1. trigonal Sb₄O₅ (space group No. 156): r2SCAN meta-GGA V/N 21 Å³ per atom
2. Hf3B2N2 (space group P-6m2): r2SCAN meta-GGA ΔE_f -1.5 eV atom⁻¹
3. cubic InZn₂Y (space group No. 225): r2SCAN meta-GGA bulk modulus 70 GPa
4. trigonal Sn₄Au₃Rh (space group No. 164): r2SCAN+rVV10 solar absorptance of a flat surface 30 %, −ε_1/ε_2 at 633 nm 0.61, reflectance R at λ = 633 nm 69 %, daylight transmittance at a film thickness of 10 nm 20 %, reflectivity difference ΔR between polarisations at λ = 633 nm 20 points, ⟨ε_2^inter⟩ (λ = 800–2500 nm) 39.7
5. Ti4SnC3 (space group R-3m): r2SCAN meta-GGA density ρ 5.73 g/cm³, signed distance to the hull of all other phases (positive above) 25 meV per atom, cohesive energy 6.49 eV atom⁻¹, electronic density of states at the Fermi level N(E_F) 0.38 per eV per atom
6. LiGa(CN)4 (space group P-43m): r2SCAN+D4 density ρ 1.47 g/cm³, signed distance to the hull of all other phases (positive above) 431 meV per atom
7. tetragonal In₆Pb₃Sr₂Te₅ (space group No. 123): r2SCAN+rVV10 density ρ 6.83 g/cm³, cohesive energy 3.23 eV atom⁻¹, electronic density of states at the Fermi level N(E_F) 0.221 per eV per atom
8. orthorhombic Ir₃Li (space group No. 44): linear response in PBEsol electron-phonon mass enhancement parameter λ 0.44